Calculated properties

With r²SCAN+rVV10, we obtain for a surface Ni atom (bonded to 6 Al and 4 Ni, and to C of the adsorbate; 0.1 Å below the adsorbate-free surface's top heavy atom; one of 2 alike) beside reacted ZnMe2 (split into CH3Zn (on Al and Ni) and CH3 (on Al and Ni)) on pristine NiAl (110) facet (1.08 nm⁻² coverage) (remark: other products may be lower) a minimum bond distance r<sub>min</sub>(Ni–Al) of 2.43 Å, a largest bond length d(Ni–Al) of 2.55 Å, a min. Ni-Ni bond distance of 2.72 Å, a largest bond length d(Ni–Ni) of 2.92 Å and a substrate–adsorbate bond distance d(Ni–C) of 2.23 Å.